DFT results

Calculations on Ta2NbVO10 [Pm] (at 3 GPa) with DFT-PBE yield a mean atomic volume of 13.5 Å3/atom.

With GFN1-xTB (tight binding), we obtain for Ge3Si2C [No. 156] a lowest zone-center optical phonon frequency (negative if imaginary) of 55.72 cm-1.